DFT results

## InZnSc₂ (P4/mmm)
r2SCAN+SOC results
mean density of states in a window of roughly ±0.2 eV centred on E_F: 0.671 states/eV per atom
avg. Fermi velocity v_F: 3.140 10⁵ m/s

## CoIn2 (P4/mmm)
MS1 results
mean density of states in a window of roughly ±0.2 eV centred on E_F: 0.598 states/eV per atom
avg. Fermi velocity v_F: 5.522 10⁵ m/s

## Ru₃Ta₂Sc (P4/mmm), at the lattice parameters of LaTa₂Ru₃
r²SCAN results
mean density of states in a window of roughly ±0.2 eV centred on E_F: 0.634 states/eV per atom
orientationally averaged unscreened plasma frequency: 3.602 eV
ab-plane unscreened plasma frequency: 3.172 eV
ω_p ∥ c: 4.335 eV
direction-averaged ρλ: 15.18 10⁻¹⁶ Ω m²
ρ_0λ within the basal plane: 23.19 10⁻¹⁶ Ω m²

## Ni₂TiAs₂ (P-3m1)
r²SCAN results
mean density of states in a window of roughly ±0.2 eV centred on E_F: 0.743 states/eV per atom
orientationally averaged unscreened plasma frequency: 4.769 eV
ab-plane unscreened plasma frequency: 4.724 eV
ω_p ∥ c: 4.858 eV
direction-averaged ρλ: 9.781 10⁻¹⁶ Ω m²
ρ_0λ within the basal plane: 9.873 10⁻¹⁶ Ω m²

## AlTi₂HfC₄ (Pmmm)
LDA results
mean density of states in a window of roughly ±0.2 eV centred on E_F: 0.373 states/eV per atom

## NiB₄ (R-3m), +1% equibiaxial strain in (0001)
r²SCAN results
mean density of states in a window of roughly ±0.2 eV centred on E_F: 0.164 states/eV per atom
E(ε) − E(0): 1.931 meV/atom
avg. in-plane stress (+ = tension): 4.197 GPa

## CrBaF₆ (R-3m), +1% equibiaxial strain in (0001)
PBEsol results
mean density of states in a window of roughly ±0.2 eV centred on E_F: 0.918 states/eV per atom
near-E_F spin polarization: 100 %
max. atomic spin moment m_s: 1.695 μ_B
E(ε) − E(0): 1.007 meV/atom
avg. in-plane stress (+ = tension): 1.062 GPa

## Ir₆WTa (P-6m2)
rMS-RPBEl results
mean density of states in a window of roughly ±0.2 eV centred on E_F: 0.408 states/eV per atom

## Rh₄LaMg (F-43m)
HSE12+SOC results
mean density of states in a window of roughly ±0.2 eV centred on E_F: 0.651 states/eV per atom

## V₂LaSi₂C (P4/mmm)
r²SCAN results
mean density of states in a window of roughly ±0.2 eV centred on E_F: 0.579 states/eV per atom
orientationally averaged unscreened plasma frequency: 2.783 eV
ab-plane unscreened plasma frequency: 2.989 eV
ω_p ∥ c: 2.317 eV
direction-averaged ρλ: 20.89 10⁻¹⁶ Ω m²
ρ_0λ within the basal plane: 17.29 10⁻¹⁶ Ω m²

## Sn₃Se₄Te₂ (P-3m1), uniaxial strain ε = +0.8% along [11-20]
HSE06+D3(BJ) results
mean density of states in a window of roughly ±0.2 eV centred on E_F: 0.058 states/eV per atom
E(ε) − E(0): 0.325 meV/atom
axial stress under uniaxial loading (tensile positive): 0.603 GPa

## AlGa₂Cu₃ (P4/mmm)
LDA results
mean density of states in a window of roughly ±0.2 eV centred on E_F: 0.250 states/eV per atom

## IrCoLaGe₂ (I-4m2)
PBEsol results
mean density of states in a window of roughly ±0.2 eV centred on E_F: 0.544 states/eV per atom
polycrystalline shear modulus in the Voigt-Reuss-Hill approximation: 75.47 GPa
VRH Young's modulus: 190.9 GPa
single-crystal elastic constant C11: 226.6 GPa
single-crystal elastic constant C12: 96.23 GPa
single-crystal elastic constant C13: 98.41 GPa

## SnCuNi₂ (I4/mmm), -2% equibiaxial strain in (001)
PBEsol results
mean density of states in a window of roughly ±0.2 eV centred on E_F: 0.472 states/eV per atom
avg. Fermi velocity v_F: 5.703 10⁵ m/s
E(ε) − E(0): 4.275 meV/atom
avg. in-plane stress (+ = tension): -3.181 GPa

## TlInS (Cmcm), -0.8% biaxial strain in the (001) plane
r²SCAN results
mean density of states in a window of roughly ±0.2 eV centred on E_F: 0.167 states/eV per atom
E(ε) − E(0): 0.872 meV/atom
avg. in-plane stress (+ = tension): -0.612 GPa

## ZnPd₂V (P4/mmm)
r2SCAN-L results
mean density of states in a window of roughly ±0.2 eV centred on E_F: 0.641 states/eV per atom
avg. Fermi velocity v_F: 3.923 10⁵ m/s

## Ag₂IrHf (P4/mmm)
rev-vdW-DF2 results
mean density of states in a window of roughly ±0.2 eV centred on E_F: 0.789 states/eV per atom
avg. Fermi velocity v_F: 3.462 10⁵ m/s

## InB3As4 (R3m), at 10 GPa
MN15-L results
mean density of states in a window of roughly ±0.2 eV centred on E_F: 0.181 states/eV per atom

## SnSe (tin selenide) (P3m1), at the lattice parameters of SnS
mBEEF results
mean density of states in a window of roughly ±0.2 eV centred on E_F: 0.093 states/eV per atom

## Mo₃ZrCN₃ (Amm2)
TM results
mean density of states in a window of roughly ±0.2 eV centred on E_F: 0.505 states/eV per atom

## Ti4CN2O (P2/m)
PBEsol results
mean density of states in a window of roughly ±0.2 eV centred on E_F: 0.366 states/eV per atom
polycrystalline shear modulus in the Voigt-Reuss-Hill approximation: 179.8 GPa
VRH Young's modulus: 442.1 GPa
isotropic Poisson ratio (VRH): 0.229
polycrystalline longitudinal sound velocity: 9.736 km s⁻¹
transverse wave speed c_T in a polycrystalline solid: 5.770 km s⁻¹

## ZnAg₂GeSeTe₃ (Cm)
r²SCAN results
mean density of states in a window of roughly ±0.2 eV centred on E_F: 0.056 states/eV per atom

## Mo₂Hf₂CN₃ (P4/mmm)
r²SCAN results
mean density of states in a window of roughly ±0.2 eV centred on E_F: 0.536 states/eV per atom

## Ni₂LaP₂ (I4/mmm), at the lattice parameters of ZrNi₂P₂
SCAN results
mean density of states in a window of roughly ±0.2 eV centred on E_F: 0.273 states/eV per atom